Computed values

Bi3SbS6 in P21; r2SCAN+rVV10; shear elastic modulus 15 GPa; modulus of elasticity 38 GPa